DFT results

When the band of the O-H stretch of hydrogen-bonded OH bonded to Si (the lower in wavenumber of 2 such; one mode per cell) at the reacting site after the step O-MoCl4* + H2O → O-MoCl3(OH)* + HCl (earlier: MoCl5 binds at O-H and loses Cl as HCl) on α-cristobalite SiO2(101) slab bearing 4.9 single silanols (≡Si-OH) per square nanometer of surface (simulation cell of 1.6 nm²) is calculated with rev-vdW-DF2 (remark: the product may have lower forms), the average length of the bonds undergoing the stretching vibration is 0.985 Å. We ran r2SCAN+rVV10 on the band of the antisymmetric N-H stretch of NH2 bonded to Si (one mode per cell) at the reacting site after the step N-H* + Hf(NMe2)4 → N-Hf(NMe2)3* + HNMe2 on β-Si3N4(0001) with 6.0 NH2 and 6.0 NH per nm² (1.5 nm² cell) (remark: the product may have lower forms) and found that its average length of the bonds undergoing the stretching vibration is 1.013 Å and its bond-parallel Cartesian force constant k_∥ between the two bonded atoms is 41.3 eV/Å². We ran r2SCAN+rVV10 on the band of the Hf-O stretch of OH bonded to Hf and In (mixed with the bend of OH bonded to Ga and In; one mode per cell) at the reacting site before the step O-H* + O-HfCl3* → (O)2HfCl2* + HCl (earlier: HfCl4 binds at O-H and loses Cl as HCl) on a-InGaZnO4 with 6.9 surface OH sites per nm² (simulation cell of 1.2 nm²) (remark: one small patch, and a learned potential made the glass) and found that its average length of the bonds undergoing the stretching vibration is 2.048 Å, its bond-parallel Cartesian force constant k_∥ between the two bonded atoms is 10.5 eV/Å² and its participation of the named motion in the band is 51 %. When the band of the Si-H stretch of SiH bonded to three Si (2 modes per cell) at the reacting site before the step O-H* + O-MoO2Cl* → (O)2MoO2* + HCl (earlier: MoO2Cl2 binds at O-H and loses Cl as HCl) on Si(100)-(2×1):H,OH (one of each per dimer, OH at the same end of every dimer in a row) (simulation cell of 1.2 nm²) is calculated with rev-vdW-DF2, the average length of the bonds undergoing the stretching vibration is 1.505 Å. When the band of the O-H stretch of OH bonded to two Hf (3 modes per cell) at the reacting site before the step O-H* + O-Hf(OH)3* → (O)2Hf(OH)2* + H2O (earlier: HfCl4 binds at O-H and loses Cl as HCl, then H2O replaces the grafted group's Cl with OH, releasing HCl (three times)) on hydroxylated monoclinic HfO2(-111), with 2.3 terminal OH and 2.3 bridging OH per nm² (1.3 nm² cell) is calculated with GGA-PBEsol, the average length of the bonds undergoing the stretching vibration is 0.978 Å.